DFT results

Compound  Space group  expt.  Functional  Remark  Magnetic moment [μB per atom]
BeTiN2  P6_3mc  -  r²SCAN  -  0.0
ordered SrSn0.5Ge1.5P3O12  P-1  -  r2SCANh  -  0.0
YCo  P6_3/mmc  YCo (amorphous): saturation moment per atom 0.3 μB (film, 4.2 K)  r²SCAN  -  0.0
WTeF4  I4mm  -  r2SCAN+rVV10  -  0.0
U3Hf4P8  R-3m  -  r²SCAN  -  0.4
Al3SbTe3  R3m  -  r2SCAN+rVV10  -  0.0
SiAs  P63/mmc  -  r²SCAN  -  0.0
FeAl2Si  P63/mmc  -  r²SCAN  -  0.0
Tl4SrTeSe2  I4/mcm  -  r2SCAN+rVV10  -  0.0
MoReN  Pnnm  -  r²SCAN  -  0.0
Mo3ZnSi5  I4mm  -  r²SCAN  -  0.1
SrCu2MnN2  P4/nmm  -  r²SCAN  -  0.0
Fe2CoSi3  Cmmm  -  r²SCAN  -  0.0
NaTi5O8  C2/m  -  r²SCAN  -  0.1
ThMg2TlP2N  P4/nmm  -  r2SCAN+rVV10  -  0.0
Rh2NbIn  I4/mmm  -  revTPSS  -  0.0
Ti2GaAl4Si  Cmmm  -  GGA-PBEsol  -  0.0
Ca8PbCu7F32  Cmmm  -  r2SCAN+U  the magnetic order is undecided  0.0
Ta6W5Sb2  P4/mmm  -  r²SCAN  -  0.0
NdScGe  I4/mmm  -  r²SCAN  4f moments left out  0.3
Th3Pt3Sb4  I-43d  -  r²SCAN  -  0.0
Ba4Pt2Bi  I-42d  -  r2SCAN+rVV10  -  0.0
CaLa8Ru27Si17C  Cm  -  r²SCAN  -  0.0
CsSmS2  R-3m  -  r²SCAN  4f moments left out  0.0